gaseous SiH3(CH2SiMe3), name: (trimethylsilylmethyl)silane by CCSD(T)//ωB97X-D3(BJ) (remark: not checked against measurements) -> ionisation energy (vertical) 10.29 eV, AIE 9.33 eV
gaseous AlFBr2, name: dibromofluoroaluminium by ωB97M-V//ωB97X-D3(BJ) -> ionisation energy (vertical) 11.21 eV, AIE 10.76 eV
gaseous RhF3, name: rhodium trifluoride by ωB97M-V//ωB97X-D3(BJ) (remark: not checked against measurements) -> ionisation energy (vertical) 11.79 eV, vertical electron affinity EA_v 3.16 eV
gaseous BCl(NH3), name: amminechloroboron by ωB97M-V//ωB97X-D3(BJ) (remark: not checked against measurements) -> ionisation energy (vertical) 7.28 eV, AIE 6.64 eV
gaseous ZnH(SMe), name: hydrido(methanethiolato)zinc by CCSD(T)//ωB97X-D3(BJ) (remark: not checked against measurements) -> ionisation energy (vertical) 8.97 eV, AIE 8.82 eV, adiabatic EA 0.12 eV, anion VDE 0.99 eV
gaseous SF2Cl, name: chlorodifluorosulfur by r²SCAN-D4//ωB97X-D3(BJ) (remark: not checked against measurements) -> ionisation energy (vertical) 10.18 eV, vertical electron affinity EA_v 1.99 eV, anion VDE 3.56 eV
gaseous TiFCl2, name: dichlorofluorotitanium by r²SCAN-D4//ωB97X-D3(BJ) -> ionisation energy (vertical) 9.04 eV
gaseous acac, name: the neutral radical of the acetylacetonato ligand by B2GP-PLYP-D3(BJ)//ωB97X-D3(BJ) (remark: not checked against measurements) -> ionisation energy (vertical) 9.87 eV, first adiabatic ionization energy (cation relaxes to a rearranged structure) 8.32 eV, vertical electron affinity EA_v 2.53 eV, anion VDE 3.09 eV